Calculated properties

Nb-Ni-Mg compound NbNi$_2$Mg (No. 123) by HSE06 → near-Fermi-level density of states (DOS, window half-width ≈ 0.2 eV) 0.322 states/eV per atom, average Fermi velocity 5.984 10⁵ m/s